Computed values

MgTaAg6 (P4/mmm), in the MgTaPd6 lattice by DFT-HSE06 => bulk modulus B 214 GPa
Mn2FeRh2CoAl2 (P-4m2) by PET-OMat-S (machine-learned potential) => bulk modulus B 158 GPa
HfZr3Sb2P2 (P3m1) by PET-OMAD-S (machine-learned potential) => bulk modulus B 118 GPa
MgScAg2 (P4/mmm), on the lattice of MgYAg2 by PET-OMat-S (machine-learned potential) => bulk modulus B 43 GPa
RbAgSiBr6 (P312) by DFT-r2SCAN => bulk modulus B 14 GPa
Cu4Si2SeSTe4 (Cm) by PET-OMAD-S (machine-learned potential) => bulk modulus B 64 GPa
ZrNi2Zn3 (P6/mmm) by PET-OMat-S (machine-learned potential) => bulk modulus B 133 GPa
SrRuFeO6 (P-31c) by DFT-PBEsol (remark: doubtful) => bulk modulus B 107 GPa
Rh3Ir5 (I-4m2) by PET-OMAD-S (machine-learned potential) => bulk modulus B 351 GPa
Ag7Ga (Fmmm) by DFT-HSE06 => bulk modulus B 89 GPa
Cr7Pb (I4/mmm) by DFT-PBEsol (remark: doubtful) => bulk modulus B 163 GPa
Cu2InGaO4 (P-6m2) by MACE-MPA-0 (machine-learned potential) => bulk modulus B 129 GPa
Mg2TiPb (P4/mmm), on the lattice of Mg2TiHg by MACE-MPA-0 (machine-learned potential) => bulk modulus B 73 GPa
CuGeSe2 (R-3m) by PET-OMAD-S (machine-learned potential) => bulk modulus B 80 GPa
ZnSnSeTe (P3m1) by rVV10 => bulk modulus B 29 GPa
LuSbO4 (I4_1/amd) by DFT-r2SCAN => bulk modulus B 144 GPa
SnVS2Se2 (P-3m1) by r2SCAN+rVV10 => bulk modulus B 36 GPa
Hf5Ni3 (P4/mmm) by SevenNet-0 (machine-learned potential) => bulk modulus B 129 GPa
CaAgAs (P63mc) by SevenNet-l3i5 (machine-learned potential) => bulk modulus B 54 GPa
PbGe2S3 (P2_1/m) by PET-OMat-S (machine-learned potential) (remark: doubtful: it relaxed to a cell whose proportions differ from the given one's by over 8%) => bulk modulus B 11 GPa
Cu3POSe3 (Cm) by SevenNet-0 (machine-learned potential) => bulk modulus B 38 GPa
Ta4RuCo4Ni (P4/mmm) by PET-OMat-S (machine-learned potential) => bulk modulus B 208 GPa
tetragonal TlInSe2 (I4/mcm) by DFT (LDA) => bulk modulus B 36 GPa
EuPd2Si2 (P4/nmm) by DFT-r2SCAN => bulk modulus B 116 GPa